When the (110) surface of magnesium boron nitride (space group P4/mmm) (4.4 Å film) is calculated with TPSS, the ionization potential is 4.2 eV. When the (11-20) surface of zinc molybdenum fluoride ZnMoF6 (space group R-3) (13.0 Å film) is calculated with DFT (r2SCAN), the ionization potential is 6.2 eV. We ran DFT-PBEsol on a nanosheet of SnAt2 and found that its ionization potential is 5.4 eV. We ran hybrid DFT (HSE06) on the (100) surface of sodium strontium cobalt oxide Na2SrCoO4 (space group I-4) (8.5 Å film) and found that its ionization potential is 6.3 eV. When the (010) surface of magnesium zinc oxide Mg2ZnO3 (space group Cmmm) (19.1 Å film) is calculated with r2SCAN+rVV10, the ionization potential is 4.5 eV. When the (110) surface of tin ditelluride (space group Pa-3) (10.6 Å film) is calculated with hybrid DFT (HSE06) (remark: doubtful: this k-mesh is coarse for a metal), the ionization potential is 4.4 eV. When the (110) surface of Cd3HgSe4 (space group Pmn21) (11.3 Å film) is calculated with DFT (LDA), the ionization potential is 5.8 eV. We ran HISS on a nanosheet of arsenic trioxide and found that its ionization potential is 7.2 eV.